First-principles data

We ran r2SCAN+U+rVV10 on monoclinic F4 Fe1 Nb1 O2 (Pc) and found that its V/N is 12.9 Å3/atom. We ran r2SCAN on tetragonal lanthanum phosphate (I41/a) and found that its bulk modulus B is 148 GPa. Experiment gives LaPO4 (monazite, P21/c) a bulk modulus of 99 GPa. When orthorhombic Cu3 Ge1 O9 Si2 (Pmma) (double counting: following, bands: r2scan, kelvin: 600) is calculated with r2SCAN+DMFT at 600 K, the magnetic-ion PDOS normalized to the total DOS at the poorer DMFT gap edge (0 when the gap is absent or determined by a wide band) is 54 %. When orthorhombic Ga2 O2 Ti1 (Pmma) is calculated with r2SCAN, the ρ is 5.33 g/cm³, the energy relative to the most stable decomposition products is 390 meV per atom, the cohesive energy (E_coh) is 4.81 eV/atom and the DOS at the Fermi level is 0.25 per eV per atom. When orthorhombic La2 O5 Ti1 (Cmc21) is calculated with r2SCAN, the net magnetization is 0.00 μB/atom. We ran r2SCAN on SrRuSi (P4/nmm) and found that its ρ is 4.70 g/cm³, its cohesive energy (E_coh) is 4.90 eV/atom and its DOS at the Fermi level is 0.281 per eV per atom. We ran r2SCAN on the orthorhombic Ba1 Ca1 Ge2 Ni3 (001) surface (Pmma) (no spin) and found that its surface energy is 0.83 J/m2. We ran HSE06 on trigonal Fe4 Mg1 O8 Sr1 (P-31m) and found that its V/N is 12.3 Å3/atom. When hexagonal Al1 Mg1 N3 Sr2 (P63mc) is calculated with r2SCAN, the ρ is 4.06 g/cm³, the energy relative to the most stable decomposition products is 228 meV per atom and the cohesive energy (E_coh) is 4.19 eV/atom. When tetragonal Fe1 Pd2 Pt1 (P4/mmm) is calculated with r2SCAN, the net magnetization is 1.15 μB/atom. We ran an optimally tuned hybrid (PBE-based) on orthorhombic Au1 Ba1 Te3 Y1 (Cmcm) and found that its tuned fraction of short-range exact exchange is 33.8 % and its WF spread Ω for the orbital used to tune the hybrid is 3.22 Å². When Mn6C2N (I41/amd) is calculated with r2SCAN+rVV10, the site magnetic moment (max.) is 3.01 μB, the saturation magnetization is 0.00 T, the modulus of the electron spin polarization P(EF) is 0.00 % and the lowest energy among non-FM spin configurations, referenced to FM is -86 meV per magnetic atom. We ran r2SCAN+U on orthorhombic O5 V1 Y2 (P212121) (remark: the magnetic order is undecided) and found that its net magnetization is 0.12 μB/atom. When orthorhombic Ca3 O5 Ti1 (Pnma) is calculated with r2SCAN, the net magnetization is 0.00 μB/atom. When triclinic Ag1 O5 V2 (P-1) is calculated with r2SCAN+U (remark: the magnetic order is undecided), the net magnetization is 0.12 μB/atom. When Mo2MnB4 (Immm) is calculated with r2SCAN, the net magnetization is 0.00 μB/atom. We ran r2SCAN on trigonal Al12 Be2 Na2 Ni7 O36 Sc1 (P3) and found that its E_form is -2.41 eV/atom. We ran r2SCAN on hexagonal Ga1 N2 Ti1 (P63/mmc) and found that its net magnetization is 0.00 μB/atom. We ran r2SCAN+U on trigonal Fe8 O18 Ti3 (P3) and found that its bulk modulus B is 191 GPa. We ran r2SCAN on tetragonal Al4 Co5 (I4/mmm) and found that its theoretical band-gap energy is 0.00 eV. When cubic Au1 Bi1 Sr2 (Fm-3m) is calculated with r2SCAN+rVV10, the theoretical direct gap Eg^dir is 0.77 eV. When Fe4Rh3Pd (Im-3m) is calculated with r2SCAN, the bulk modulus B is 201 GPa. When the hexagonal Ga1 Ni3 Si2 (0001) surface (P6/mmm) (no spin) is calculated with r2SCAN, the surface energy is 1.80 J/m2. When the rutile ruthenium dioxide (101) surface is calculated with PBEsol, the surface energy is 1.50 J/m2.